Compound; Space group; Case; measured; Functional; Remark; Result
monoclinic ordered In0.2Al0.8P0.4As0.6; Cm, no. 8; neutral Va(As) (site 3 of 3), 30-atom cell, from the pure elements; -; r²SCAN; -; energy of formation 4.77 eV
rock-salt YSb; Fm-3m; (001) surface, 15.3 Å film; -; GGA-PBEsol; doubtful; work function Φ 4.16 eV
rhombohedral Fe; R-3m, no. 166; (0001) surface plane, 13.5 Å film; Fe (α): work function = 4.5 eV (Richardson value, thermionic emission); AM05; -; work function Φ 5.07 eV
tetragonal SrRuP; P4/nmm, no. 129; neutral Va(Sr), 24-atom cell, from the pure elements; -; vdW-DF3-opt2; doubtful: it includes the strain energy of another functional's geometry; energy of formation 2.44 eV
NbMnRuIr; F-43m; -; -; GGA-PBEsol; -; lowest optical phonon frequency at Γ (imaginary shown as negative) 176.1 cm⁻¹
tetragonal TaNb2W3; P4/mmm, no. 123; (101) surface plane, 12.2 Å film; -; optB88-vdW; -; work function Φ 4.02 eV
rhombohedral CdI2; R-3m, no. 166; two-dimensional structure, 1 layer; -; r²SCAN+D3(BJ); -; EA 3.72 eV
orthorhombic PdIn2; Fddd, no. 70; (010) surface plane, 9.8 Å film; -; GGA-PBEsol; -; work function Φ 4.19 eV
monoclinic Mg2Pd4Sn3; C2/m, no. 12; (110) surface plane, 7.8 Å film; -; SCAN+rVV10; -; density of states N(E) averaged over approximately EF ± 0.2 eV 0.396 states/eV per atom
tetragonal ordered Mg0.4Cd0.2Zn0.4Te; I-4m2, no. 119; (100) surface plane, 4.4 Å film; -; TM; -; ionization potential 5.55 eV
monoclinic Pd8AuZn2; C2/m, no. 12; (001) surface plane, 17.8 Å film; -; HSE12; doubtful: it includes the strain energy of another functional's geometry; surface energy γ 1.55 J/m²
orthorhombic CaPb7Se8; Fmm2, no. 42; close pair; -; SevenNet-l3i5 (machine-learned potential); -; defect–defect interaction energy (negative if attractive) -0.018 eV
MnPt2Zn8; Immm; (010) surface, 10.5 Å film; -; SevenNet-l3i5 (machine-learned potential); not the ground state; surface energy γ 0.67 J/m²
rhombohedral LaNiO3; R-3c, no. 167; -; -; PBEsol+DMFT; -; "largest local d moment surviving at long times in the paramagnet 0.584 μ_B; maximum short-time (τ = 0) d-shell moment 1.357 μ_B"
rhombohedral MnO; R-3m, no. 166; Fe(Mn), under -3.6% of biaxial strain in the (0001) plane, 1 in 14; -; GGA-PBEsol; -; substitution energy E_sub 0.87 eV
tetragonal Zr5BN4; I4/m, no. 87; neutral Va(N), 30-atom cell, from the pure elements; -; OFR2; doubtful: it includes the strain energy of another functional's geometry; energy of formation 3.57 eV
trigonal BaAlAs2O8; P-3m1, no. 164; -; -; optB88-vdW; -; density of states N(E) averaged over approximately EF ± 0.4 eV 0.573 states/eV per atom
hexagonal CrB2; P63/mmc, no. 194; neutral Va(B) (site 1 of 3), 48-atom cell; -; HSE; -; density of states N(E) averaged over approximately EF ± 0.4 eV 0.286 states/eV per atom
monoclinic ordered Ta0.25Nb0.75As0.25P0.75; Cm, no. 8; neutral As(P) (site 6 of 6), 32-atom cell; -; r²SCAN+SOC; -; density of states N(E) averaged over approximately EF ± 0.4 eV 0.208 states/eV per atom
rhombohedral SrCoGe2; R-3m, no. 166; (11-20) surface plane, 6.0 Å film; -; vdW-DF-cx; -; density of states N(E) averaged over approximately EF ± 0.2 eV 0.814 states/eV per atom
Ta2WMoP4; P-6m2; -; -; HISS; -; density of states N(E) averaged over approximately EF ± 0.4 eV 0.338 states/eV per atom
Ti4VGa5; P4/mmm; -; -; SG4; -; density of states N(E) averaged over approximately EF ± 0.2 eV 0.691 states/eV per atom
orthorhombic CaPtSb; Pnma, no. 62; Bi(Sb), 1 in 8; -; optB86b-vdW; doubtful: it includes the strain energy of another functional's geometry; substitution energy E_sub 0.62 eV
Cd2Hg2ZnSe5; I-4m2; -; -; Stillinger-Weber (force field); -; bulk modulus 55 GPa
monoclinic VPt4Pd2; C2/m, no. 12; -; -; r²SCAN; -; "lattice parameter a 8.736 Å; b-axis lattice constant 3.872 Å; c 6.173 Å; theoretical density 16.79 g/cm3; average distance from each atom to its closest neighbor 2.696 Å; conventional unit cell angle β 98.39 °"
hexagonal Zr5AlSb3; P63/mcm, no. 193; Si(Al), 1 in 4; -; DFT-LDA; doubtful: it includes the strain energy of another functional's geometry; substitution energy E_sub -1.03 eV
CoPt2Ni; P4/mmm; (110) surface, 7.5 Å film; -; GGA-PBEsol; -; "density of states N(E) averaged over approximately EF ± 0.2 eV 1.322 states/eV per atom; spin polarization near EF -47.70 %; maximum local spin moment 1.980 μ_B"
monoclinic Al2NP; Cm, no. 8; -; -; TASK; -; calculated bandgap 0.89 eV
rhombohedral V2AlC; R3m, no. 160; -; -; TM; -; "density of states N(E) averaged over approximately EF ± 0.2 eV 0.536 states/eV per atom; mean magnitude of the group velocity on the Fermi surface 3.222 10⁵ m/s"
monoclinic FeCo8; C2/m, no. 12; -; -; r²SCAN; -; magnetic moment per atom 1.94 μ_B/atom
Sn2Ge5; Cm; B substituting for Ge (site 3 of 10), 1 in 30; -; HSE; -; substitution energy E_sub 0.98 eV
Cd5Se4Te; I-4; -; -; r²SCAN; -; "lattice parameter a 9.827 Å; c 6.218 Å"